Calculated properties

When Pb4C3Ge in P-4m2 is calculated with PET-OMAD-S (machine-learned potential) (remark: without LO-TO splitting), the highest Γ-point phonon frequency is 489 cm^-1.